Computed values

[PBE0-D3(BJ)] gas-phase reaction Nb(OMe)5 + H2O → Nb(OH)(OMe)4 + MeOH: magnitude of the transition state's imaginary frequency = 811 cm-1, O-H distance in the transition state (breaking bond) = 1.188 Å, Nb-O distance in the transition state (breaking bond) = 2.183 Å, O-H distance in the transition state (forming bond) = 1.222 Å, Nb-O distance in the transition state (forming bond) = 2.218 Å
[r2SCAN ΔSCF on r2SCAN+rVV10 geometries] 2×1-reconstructed Si(100) slab with both atoms of every dimer singly F-terminated, Cl atom (in AlCl2; bonded to Al; Cl-Al 2.07 Å) of reacted AlCl3 (split into AlCl2F (with F from the slab, on F) and Cl (on Si)), coverage 0.85 per nm² (remark: not checked against measurements; other products may be lower): core-level Cl 2p3/2 binding-energy shift (relative to Cl bonded to Al in gaseous AlCl3) = -1.29 eV, initial-state part of the Cl 2p3/2 shift (relative to Cl bonded to Al in gaseous AlCl3) = -0.12 eV, final-state (screening) part of the Cl 2p3/2 shift (relative to Cl bonded to Al in gaseous AlCl3) = -1.17 eV
[PBEsol ΔSCF on HSE06 geometries] Si3N4 layer on the (001) surface of silicon, Si atom (bonded to 1 N at 1.87 Å and 3 Si at 2.35 to 2.43 Å; 1.9 Å from the defect's centre; 2.3 Å into the Si from the interface) at an N dangling bond (backed by two Si) (charge +1; 0.7 Å into the Si from the interface) in a stack (remark: atoms' shifts narrowly missed their lab check; one small model of the interface; the frozen core made Si's shifts 12% too large in test molecules): core-level Si 2p binding-energy shift (relative to the mean line inside the Si without the defect) = 1.22 eV, initial-state part of the Si 2p shift (relative to the mean line inside the Si without the defect) = 1.19 eV, final-state (screening) part of the Si 2p shift (relative to the mean line inside the Si without the defect) = 0.03 eV
[DFT (r2SCAN)] polar orthorhombic (Pca21) HfO2 with Mg on 3.12% of the cation sites and compensating vacancies on 1.56% of the O sites, (111) film at -2% biaxial strain, one quasi-random Hf31MgO63 cell, single domain, axis 1 the long one and 3 along the polarization as counted from fluorite (remark: not checked against measurements): piezoelectric constant d33,f of a clamped film (along its normal) = -2.85 pm/V